{"compound": "corundum-type titanium sesquioxide", "system": "Pb_Ti center, 1 in 16", "method": "r2SCAN+SOC", "substitution energy [eV]": 6.14}